[r2SCAN] Ti3Si4C7 (R3m, no. 160): cell volume per atom = 11.5 Å3/atom
[PET-MAD-S 1.6 (machine-learned potential)] Ag2CdSiSTe3 (Cm, no. 8), 50% unlike-species pairs, Cm ordering: cell volume per atom = 29.1 Å3/atom
[r2SCAN+D3(BJ)-ATM] SnPt2S3Se3 (P3m1), -0.8% biaxial strain in the (0001) plane: cell volume per atom = 21.6 Å3/atom
[optB86b-vdW] Ni3Zn (I4/mmm, no. 139): cell volume per atom = 11.2 Å3/atom
[r2SCAN] NbWGe2Si2 (C2/m, no. 12), at a pressure of 10 GPa: cell volume per atom = 14.1 Å3/atom
[r2SCAN] rhombohedral BiAlO3 (R3c, no. 161), +1% (11-20) biaxial strain: cell volume per atom = 11.3 Å3/atom
[r2SCAN] Ta7W (Cmmm): cell volume per atom = 17.8 Å3/atom
[PET-OMAD-S (machine-learned potential)] AgZrPd2 (P63/mmc, no. 194): cell volume per atom = 17.5 Å3/atom
[r2SCAN] TlSbF6 (R-3): cell volume per atom = 15.9 Å3/atom
[rigid-ion Morse (force field)] SrTi3O7 (P21/m, no. 11), under uniaxial strain of -1% in the [100] direction: cell volume per atom = 12.7 Å3/atom
[PBEsol] U3RuRh2Sn3 (P-6, no. 174), +1% (0001) biaxial strain: cell volume per atom = 20.2 Å3/atom
[PBEsol] CsHgAs3O6 (R3, no. 146): cell volume per atom = 20.0 Å3/atom
[r2SCAN] Tl2IrBr5 (P4/mmm, no. 123): cell volume per atom = 33.1 Å3/atom
[LDA] NiCuAl2 (P4/mmm), +2% biaxial strain in the (001) plane: cell volume per atom = 12.1 Å3/atom
[PBEsol] Al3B5N5As3 (P3m1, no. 156): cell volume per atom = 10.7 Å3/atom
[SCAN+rVV10] LiIn3Sb2Te2 (P-4m2, no. 115): cell volume per atom = 33.5 Å3/atom